DFT results

InGaO3 in Cm, +1.6% uniaxial deformation along [001] by r²SCAN => harmonic average of the effective mass of holes over crystal directions 1.952 m0, ΔE vs. the undeformed cell 1.451 meV per atom, applied uniaxial stress (σ > 0 for tension) 2.456 GPa
MgPb2Zn3Se6 in P31m, on the lattice of MgCd2Zn3Se6 by PBEsol => theoretical E_g 0.00 eV
rutile HfO2 in P42/mnm, +3% uniaxial strain along [110], other dimensions held by SevenNet-0+D3(BJ) (machine-learned potential) => ΔE vs. the undeformed cell 13.50 meV per atom, applied uniaxial stress (σ > 0 for tension) 11.08 GPa
Ti4O5 in I4/m, under 6 GPa pressure by GFN1-xTB (tight binding) => DOS within ~0.2 eV of E_F 1.763 states/eV per atom
Na2VAlO4 in C2/m, spins alternating (010) planes by PBE => density 3.816 g/cm³, ⟨d_NN⟩ 2.072 Å
ordered AlAs0.125P0.375Sb0.5 in R3m, +1% uniaxial deformation along [11-20] by PBEsol => ⟨ε_⊥⟩ -0.257 %
MgCuP in Pnma, biaxial ε_∥ = +2%, (100) plane by HSE06 => theoretical E_g 0.63 eV
TaNb2VO10 in Pm by RPBE => electron effective mass m* 2.19 m0